Simulation summary

monoclinic Ti2CuAl3 (space group No. 10) was studied in DFT-PBEsol, where its cell volume per atom equals 14.8 A^3/atom.